r²SCAN predicts that the neutral point defect Hᵢ in In₄PAs₃ (space group Pm) (32 atoms per supercell, pure elements as reference) (remark: doubtful) has an E_f of 1.40 eV.